Computed values

Crystal & Symmetry & Case & Functional & Remark & Result \\
\hline
alpha-Al2O3 & R-3c & interstitial Fe, charge +1, spin 3/2, about Ci symmetry, nucleus: Al with 6 O at 1.84 to 2.03 Å and 1 Fe at 2.19 Å, 2.19 Å from the atom with the most spin, mean of 2 alike & r2SCAN on HSE06 geometries & - & e²qQ/h of ²⁷Al -6.85 MHz; atomic spin population (Voronoi partitioning) -0.019 electrons \\
aluminum nitride & - & interstitial O atom, charge -1, spin 1/2, about Cs symmetry, nucleus: Al with 5 N at 1.92 to 2.05 Å, 2.05 Å from the atom with the most spin & hybrid DFT (HSE06) & this charge is never the stable one & e²qQ/h of ²⁷Al 2.23 MHz; asymmetry parameter of the electric-field-gradient (EFG) tensor 0.76; atomic spin population (Voronoi partitioning) 0.018 electrons; local s-channel spin population (PAW-sphere projection) -0.002 electrons; l = 1 component of the spin population in the atom's PAW sphere 0.006 electrons; d-orbital spin population in the atom's PAW sphere 0.009 electrons \\